According to DFT (r2SCAN), Sc4SeS3 (space group Cmmm) has an excess of the states just below the Fermi level over those just above of -8 % and a density of states on the side that has fewer of 0.45 per eV per atom.